Calculated properties

formula	space group	theory	refractive index	birefringence magnitude	observed
bismuth(III) oxide	P-421c	r2SCAN, of the electrons alone, at long wavelengths	2.390	0.028	Bi2O3 (monoclinic, P21/c): refractive index = 2.45 (at 589 nm, only one index listed)
Cs2LiAsO4	Cmc21	r2SCAN, of the electrons alone, at long wavelengths	1.659	0.008	-
LuOCl	P4/nmm	r2SCAN, of the electrons alone, at long wavelengths	1.945	0.133	-
Ca2TiO4	P21/c	r2SCAN, of the electrons alone, at long wavelengths	2.137	0.055	-
LaBiO2Se	I4mm	r2SCAN, of the electrons alone, at long wavelengths	2.762	0.192	-
lead monoxide	P4/nmm	r2SCAN, of the electrons alone, at long wavelengths	2.358	0.084	refractive index = 2.61 (litharge, average index), size of the birefringence = 0.13 (litharge, at 671 nm, ordinary minus extraordinary index, Li light)
Ti2O3(CNO)2	P-1	r2SCAN, of the electrons alone, at long wavelengths	2.182	0.417	-
NaPbSCl	P4/mmm	r2SCAN, of the electrons alone, at long wavelengths	2.779	0.905	-